Calculated properties

Task: estimate the BEEF-vdW on rev-vdW-DF2 geometries result for an ordered monolayer of the amine C18H39N (R-NH2 → RNH2*, R = octadecyl) on unpassivated tetragonal W2N(001) slab with the β-Mo2N structure (remark: not checked against measurements; the uncoated surface has a lower, rebuilt form; a small difference, which magnifies errors).
Answer: differential reaction energy per molecule from 3.64 to 5.46 molecules/nm² (negative = favorable) -1.4 eV

Q: What does DFT (r2SCAN) give for a Ga atom (with a share of the trapped electrons; neighbours O at 1.87, 1.89 and 1.94 Å; nearest metal Zn at 2.34 Å; 2.52 Å from the defect) at interstitial H (charge -1; as a hydroxyl; nearest metals Ga at 2.3 Å, Zn at 2.5 Å, Ga at 2.5 Å, Ga at 2.8 Å and Zn at 3.0 Å) in amorphous In-Ga-Zn oxide (In:Ga:Zn = 1:1:2) (remark: such values missed their lab check; a learned potential made the glass; metals trap two of the electrons, and in HSE06 such forms are almost never as stable as charge +1; includes a lasting rearrangement of the glass)?
A: The ⁷¹Ga C_Q is -22.3 MHz and the η (EFG) is 0.62.

Q: What does r²SCAN+rVV10//rev-vdW-DF2 give for H transfer from adsorbed CH3CHC to the Si/Ti-terminated C54-TiSi2(131) surface (unit cell with a < b < c) to give CH2CHC* and H* (remark: not checked against measurements)?
A: The ΔEr (each adsorbed species calculated separately) is 0.14 eV.

Task: estimate the hybrid DFT (HSE06) result for the Hg_Si defect in 4H-SiC (#186) (4H polytype, charge +1, spin 3/2, on the hexagonal site of Si, about C3v symmetry).
Answer: total net spin on carbon atoms 2.54 electrons, total net spin on mercury atoms 0.30 electrons and total net spin on silicon atoms 0.16 electrons

Task: estimate the DD-PBE0 on HSE06 geometries result for the (Cl_O + Ga_Al) complex in sapphire (Al2O3) (charge 0, spin 1/2, about C1 symmetry, nucleus: Cl with 3 Al at 2.13 to 2.23 Å and 1 Ga at 2.43 Å, part of the defect, 2.43 Å from the atom with the most spin) (remark: this charge is never the stable one; the isotropic part lacks core polarization).
Answer: Fermi contact term for ³⁵Cl 35.8 MHz and axial part b of the chlorine-35 hyperfine interaction (where A∥ = a + 2b) 4.86 MHz

Q: What does r²SCAN ΔSCF on r²SCAN+rVV10 geometries give for a surface Ru atom (bonded to 9 Ru, and to N of the adsorbate; 1.1 Å below the adsorbate-free surface's top heavy atom; one of 2 alike) beside intact adsorbed Mo(NtBu)2(NMe2)2 on (2×2)-O/Ru(0001) (0.25 ML, hcp hollow) (coverage 0.57 per nm²) (remark: its lab check passed, but had no case like this)?
A: The binding energy of the Ru 3d5/2 photoemission line (zero at the Fermi level, calibrated using one measured line) is 279.68 eV, the Ru 3d5/2 relative binding energy (substrate line set to zero) is -0.31 eV, the Ru 3d5/2 initial-state shift vs. the substrate line is -0.26 eV and the core-hole screening contribution to the Ru 3d5/2 BE shift relative to the substrate signal is -0.05 eV.

Q: What does rev-vdW-DF2 give for the reaction Mo(N(CH3)2)4* → Mo(CH3NCH2)(N(CH3)2)3* + H* on Si-terminated tetragonal MoSi2(112) precovered with 4.8 CH3 per nm² (1.65 nm² cell) (remark: this method missed its lab check on clean surfaces' barriers; the barrier may be too high, as the path starts above the reactants' lowest state)?
A: The activation energy (Ea) relative to the adsorbed reactant state is 2.01 eV and the energy of the activated complex relative to the reactant in the gas phase is 1.22 eV.

Q: What does hybrid DFT (HSE06) give for the Na_Al defect in Al2SbAs (#115) (an ordered alloy) (remark: may be too deep)?
A: The zero-phonon energy for electron capture at a centre of charge -1 is 0.49 eV, the Franck–Condon shift for electron capture at charge -1 is 0.23 eV, the mean phonon energy of the q → q − 1 electron-capture transition with q = -1 is 34 meV, the S (Huang–Rhys, lower bound) for e⁻ capture at q = -1 is 6.9 and the classical nonradiative multiphonon (NMP) barrier for electron capture in charge state -1 is 0.07 eV.

Q: What does DFT (r2SCAN) give for the (Al_Si + K_i) complex in low quartz (SiO2) (charge 0) (remark: such values missed their lab check)?
A: The initial-state ΔBE(Si 2p) vs. defect-free crystal (single atom at r = 4.3 Å from defect center) is 0.51 eV.

Q: What does HSE06 on r²SCAN geometries give for an O atom (bonded to 2 In and 2 Ga; 3.96 Å from the defect) at interstitial H (charge -1; as a hydroxyl; nearest metals Zn at 2.6 Å, In at 2.9 Å, In at 2.9 Å, Ga at 3.0 Å and In at 3.1 Å) in amorphous In-Ga-Zn oxide (In:Ga:Zn = 3:1:1) (remark: such values missed their lab check; a learned potential made the glass; it may ionize in a larger cell; metals trap two of the electrons, and in HSE06 such forms are almost never as stable as charge +1)?
A: The ¹⁷O C_Q is 1.63 MHz.

Q: What does r²SCAN on r²SCAN+rVV10 geometries give for a surface O atom (bonded to 3 Zn, and to C of the adsorbate; 0.3 Å below the adsorbate-free surface's top heavy atom) beside intact adsorbed HCOOH on bare wurtzite ZnO(10-10) (coverage 0.75 per nm²) (remark: at best metastable, as a reacted form is lower)?
A: The Q_Bader of O (ground state) is -1.19 e and the Q_Bader of O (final state, incl. core-hole charge) is -0.75 e.

Task: estimate the DD-RSH-CAM + a hydrogenic model with r²SCAN's band mass result for interstitial P in rutile GeO2 (P42/mnm) (remark: a lower state may be missing; the host's gap may be too wide; this method missed its lab check).
Answer: (+3/+2) CTL above the VBM 4.99 eV, (+3/+2) CTL below the CBM 0.20 eV, (+2/+1) CTL above the VBM 5.11 eV, (+2/+1) CTL below the CBM 0.09 eV, (+1/0) CTL above the VBM 5.17 eV and (+1/0) CTL below the CBM 0.02 eV

Q: What does PBE0-D3(BJ) on r²SCAN+rVV10 geometries give for the reaction Al-N + H2 → Al-H + H-N of one molecule with one Al-N bond in amorphous Al3O3N (mean over 3 typical bonds) (remark: barely checked against measurements; a learned potential made the glass; probably about 0.2 eV too low, to judge by coupled cluster on molecules; the search is unsure in glasses with a metal; at some sites the attacked bond doesn't fully break)?
A: The relative TS energy ΔETS (w.r.t. the gas-phase reactant and guest-free glass) is 2.61 eV.

Q: What does hybrid DFT (HSE06) give for oxygen interstitial near the heterointerface of an amorphous Al2O3 film on amorphous In3GaZn2O8 (2.8 Å into the amorphous In3GaZn2O8 from interface 1, bonded to 1 In + 1 O + 1 Zn at charge +2, bonded to 1 Al + 2 In + 1 Zn at charge -2) (remark: one site in one model; the glass itself may hold the carrier; not converged with the cell's size; this method missed its lab check)?
A: The defect level (+2/+1) above EV of a-In3GaZn2O8 is 0.03 eV, the EC − Et (+2/+1, a-In3GaZn2O8) is 2.23 eV, the defect level (+2/+1) above EV of a-Al2O3 is -0.13 eV, the EC − Et (+2/+1, a-Al2O3) is 5.56 eV, the defect level (+1/0) above EV of a-In3GaZn2O8 is 1.35 eV and the EC − Et (+1/0, a-In3GaZn2O8) is 0.92 eV.

Task: estimate the LAK on r²SCAN geometries result for an In atom (bonded to 5 O; to 6 O without the defect; 3.04 Å from the defect) at interstitial H (charge +1; as a hydroxyl; nearest metals Zn at 2.4 Å, In at 2.6 Å, In at 2.7 Å, In at 2.8 Å and Zn at 2.8 Å) in non-crystalline In-Zn oxide of metal composition In:Zn = 5:1 (remark: such values missed their lab check, which had only other elements; a learned potential made the glass).
Answer: nuclear quadrupole interaction constant C_Q(¹¹⁵In) 247 MHz

Task: estimate the DD-r²SCAN result for Zn on Ga's site next to a vacancy of N in wurtzite GaN (P63mc) (net spin 0 μB at charge +2 and 1 μB at charge +1) (remark: one charge is never the lowest (negative U); such values missed their lab check).
Answer: Eem for electron capture at q = +2 (vertical, if radiative) 1.52 eV, optical ionization energy (vertical) for electron detrapping from charge +1 3.40 eV, photon energy of vertical emission on hole capture at charge +1, if radiative 0.29 eV and vertical photoionization energy for hole emission from charge state +2 2.17 eV

Task: estimate the HISS result for W on Ga's site near the interface of amorphous Al2O3 on β-Ga2O3(-201) (0.3 Å into the β-Ga2O3 from interface 1) (remark: one site in one model; one charge is only metastable).
Answer: charge transition level (CTL) +1/0 with the β-Ga2O3 VBM set to zero 5.58 eV

Task: estimate the PBEsol (partly with r²SCAN force constants) + T-matrix and Boltzmann transport result for the La_Al defect in zinc-blende AlP (#216) (neutral, 1e20 defects/cm³) (remark: the same calculation in r2SCAN missed its lab check; from a small supercell, whose images affect the defect strongly).
Answer: average rate of phonon scattering by defects at 1 THz 250 ns⁻¹, average rate of phonon scattering by defects at 1.5 THz 37 ns⁻¹, average rate of phonon scattering by defects at 2 THz 31 ns⁻¹, average rate of phonon scattering by defects at 3 THz 100 ns⁻¹, average rate of phonon scattering by defects at 4 THz 81 ns⁻¹ and average rate of phonon scattering by defects at 6 THz 64 ns⁻¹

Q: What does hybrid DFT (HSE06) give for the (N_O + N_O) complex in A-type La2O3 (charge +3, spin 1/2, on the O site with 4 La at a mean 2.39 Å and the O site with 4 La at a mean 2.39 Å, about Ci symmetry, nucleus: La with 6 O at 2.35 to 3.04 Å and 2 N at 2.58 to 2.61 Å, 2.58 Å from the atom with the most spin, mean of 2 alike) (remark: the isotropic part lacks core polarization)?
A: The ¹³⁹La Fermi contact hyperfine coupling is -42.5 MHz and the ¹³⁹La dipolar hyperfine term A_dip (A∥ = A_iso + 2A_dip) is 8.66 MHz.

Task: estimate the DFT (r2SCAN) result for substitutional N on an O site with added H near the amorphous SiO2/amorphous InGaZnO4 interface (3.0 Å into the amorphous InGaZnO4 from interface 1) (remark: one site in one model; includes a wider rearrangement of the stack; its depth differs with its charge; the passivant doesn't stay bonded at the defect; not checked against measurements).
Answer: energy released on binding a free H atom, with the defect in charge state +1 both before and after 3.54 eV

Task: estimate the binary-encounter-Bethe (BEB) theory on G0W0 levels//ωB97X-D3(BJ) result for gaseous W(vinyl)Cl5 (name: pentachloro(vinyl)tungsten) (remark: not checked against measurements).
Answer: total ionization cross section at an incident electron energy of 12 eV 0.779 Å², total ionization cross section at an incident electron energy of 15 eV 4.26 Å², total ionization cross section at an incident electron energy of 20 eV 11.1 Å², total ionization cross section at an incident electron energy of 30 eV 20.0 Å², total ionization cross section at an incident electron energy of 50 eV 26.6 Å² and total ionization cross section at an incident electron energy of 70 eV 27.7 Å²

Q: What does r²SCAN-D4/SMD//B3LYP-D4 give for the aqueous cleavage of the In-O bond of In(OH)2(H2O)-OIn(OH)2(H2O) (a cluster model of In2O3) by HO2⁻ (keeping its O-O bond) (3 further explicit waters, etchant at 1 mol/L, a path on which the metal first binds the new group) (remark: this method missed its lab check; in ωB97M-V/SMD it lies below a neighboring minimum, so is no barrier from that side; includes the metal's uptake of water; the metal may hold too few waters; forms with a further bridge, which can be much lower, were left out)?
A: The relative Gibbs energy of TS2 (hydrogen transfer, 25 °C, separated reactants as zero) is -91.5 kJ mol⁻¹.

Task: estimate the rev-vdW-DF2 result for the band of the antisymmetric Mo-C stretch of C bonded to three Mo, O and W (the 2nd highest in wavenumber of 3 such; one mode per cell) at the reacting site after the step W(CO)6 → W(CO)5* + CO* on clean Mo(110) surface (1.1 nm² cell) (remark: the product may have lower forms).
Answer: average length of the stretching bonds 2.238 Å

Q: What does r²SCAN on HSE06 geometries give for the (Ga_Hf + Si_Hf) complex in HfZrO4 (#7) (polar orthorhombic phase, Hf and Zr in alternate (001) planes, charge 0, spin 1/2, about C1 symmetry, nucleus: Zr with 7 O at 2.01 to 2.39 Å, 2.39 Å from the atom with the most spin) (remark: a lower, rearranged state exists; the isotropic part lacks core polarization; in a test radical the isotropic part was over 25% off the all-electron value)?
A: The ⁹¹Zr anisotropic hyperfine coupling constant b (A∥ = a + 2b) is -0.35 MHz.